DFT results

A neutral Pt vacancy in ZrPtS3Se (space group P3m1) (24-atom cell, from the pure elements) was studied in r2SCAN+D3(BJ), where its formation energy equals 3.82 eV.

A neutral Al vacancy (next to 12 Al) in NiAl7 (space group Fm-3m) (64-atom cell, Al-rich) was studied in hybrid DFT (HSE06) (remark: doubtful: it includes the strain energy of another functional's geometry), where its formation energy equals 0.47 eV.